First-principles data

bixbyite In<sub>2</sub>O<sub>3</sub>, interstitial O (O<sub>i</sub>), charge -1, spin 1/2, about C1 symmetry, nucleus: In with 7 O at 2.15 to 2.33 Å, 2.15 Å from the atom with the most spin
functional: PBEsol on HSE06 geometries
remark: this charge is never the stable one
¹¹⁵In nuclear quadrupole coupling constant: 132 MHz
spin-up minus spin-down electron count in the atom's Voronoi cell: -0.003 electrons

ZnGaInO<sub>4</sub> (space group P2/m), missing Zn atom (v<sub>Zn</sub>), Ga and Zn ordered in rows, charge -1, spin 1/2, about Cs symmetry, nucleus: In with 6 O at 2.13 to 2.23 Å, 2.21 Å from the atom with the most spin, mean of 2 alike
functional: hybrid DFT (HSE06)
remark: this charge is never the stable one
¹¹⁵In nuclear quadrupole coupling constant: 191 MHz
electric field gradient asymmetry parameter: 0.63
spin-up minus spin-down electron count in the atom's Voronoi cell: -0.006 electrons
net s-electron spin within the atom's projector augmented-wave sphere: -0.007 electrons
p-orbital spin population in the atom's PAW sphere: -0.006 electrons
atomic d spin population ρ<sub>d</sub> (PAW sphere): 0.004 electrons